Calculated properties

With rev-vdW-DF2, we obtain for the band of the bend of CH bonded to two C and Ru (mixed with the skeletal bend at CH bonded to two C and Ru; the 6th highest in wavenumber of 6 such; 5 modes per cell) at the reacting site after the step O-H* + RuCpEt(CO)2 → O-Ru(C5H5)(CO)2* + C2H6 on hydroxylated (101) face of α-cristobalite SiO2 with 4.9 OH nm⁻² present as single silanols (lateral cell size 1.6 nm²) (remark: such values missed their lab check in r2SCAN+rVV10; the product may have lower forms) a mean harmonic wavenumber weighted by IR intensity of 821 1/cm.
With r2SCAN+rVV10, we obtain for a single Mn adatom on Hf(0001) (remark: this method missed its lab check on metal adatoms; the adatom is metastable, as it's lower once it enters or rearranges the surface; the slab's magnetism may be an artefact) an adsorption energy referenced to the isolated gas-phase atom (negative if bound) of -3.236 eV.
Calculations on V_Ga near the interface of Al2SiO5 with the (0001) face of GaN (GaN side of interface 1, the Ga-face (0001) of GaN facing Al2SiO5, 0.8 Å in, 3 N and 1 O neighbours) with HSE06 (remark: one site in one model; this method missed its lab check; includes rebonding) yield a mass-weighted displacement ΔQ between charge states +1 and -1 of 11.5 amu^½ Å.
With DD-PBE0, we obtain for amorphous gallium zinc oxide (Ga:Zn = 2:1 in atomic ratio) with interstitial oxygen (at a site where it rests at charge 0 as a peroxide ion, with O bonded to Ga at 1.89 Å, Ga at 2.00 Å, Zn at 2.45 Å, and O bonded to Zn at 1.97 Å, Ga at 2.07 Å, Fermi level at the conduction band minimum, against ½O2) (remark: a learned potential made the glass; not checked against measurements, and a related check on crystals missed; a single hole may be bound too weakly; one site in one model) a formation energy at charge -1 of -0.47 eV.
With PBEsol ΔSCF on r2SCAN+rVV10 geometries, we obtain for a C atom (bonded to 3 H and Si; C-Si 1.87 Å) of intact adsorbed SiMe2Cl2 on hydroxylated monoclinic HfO2 (-111) facet with 2.3 terminal OH and 2.3 μ-OH groups per nm² (adsorbate coverage of 0.76 per nm²) (remark: its lab check passed, but had no case like this; partly dissociated, with a bond stretched by over 18%; at best metastable, as a reacted form is lower) a C 1s binding energy (referenced to the vacuum level of the adsorbate-free surface, calibrated to one measured line) of 289.30 eV.
With optB86b-vdW on r2SCAN geometries, we obtain for Ga diffusion by exchange with a vacancy in AlRu in No. 221 (on the Al sublattice, in a pair with one Al vacancy) (remark: the same calculation in r2SCAN missed its lab check; a structure wasn't relaxed in its final electronic state; an upper bound; the vacancy wasn't relaxed in its final electronic state) a diffusion activation energy at constant vacancy concentration of 2.90 eV.
Calculations on a Ga atom (bonded to 4 O; 3.33 Å from the defect) at interstitial H (charge -1; as a hydroxyl; nearest metals Zn at 2.3 Å, Zn at 2.4 Å, Zn at 2.5 Å, Ga at 2.5 Å and Zn at 2.7 Å) in amorphous Ga-Zn-O with Ga:Zn = 1:5 with r2SCAN (remark: such values missed their lab check; a learned potential made the glass; metals trap two of the electrons, and in HSE06 such forms are almost never as stable as charge +1; includes a lasting rearrangement of the glass) yield a ⁷¹Ga C_Q of -16.4 MHz and a quadrupole asymmetry parameter η of 0.39.
With r2SCAN with semicore states, we obtain for an O atom (bonded to 2 In and 2 Zn at 1.94 to 2.24 Å) (the higher in coupling of 2 such) in amorphous In-Zn oxide (In:Zn = 2:1) (defect-free, quenched sample 7) (remark: such values missed their lab check; a learned potential made the glass) a C_Q (e²qQ/h) of ¹⁷O of -1.90 MHz.